Calculated properties

rutile GeO₂, Ru substitutional on Ge, charge 0, spin 1, about D2h symmetry, nucleus: Ge with 6 O at 1.88 to 1.91 Å, 3.44 Å from the atom with the most spin, mean of 4 alike | r2SCAN on HSE06 geometries | e²qQ/h of ⁷³Ge: 14.5 MHz | net unpaired spin inside the atomic Voronoi polyhedron: -0.001 electrons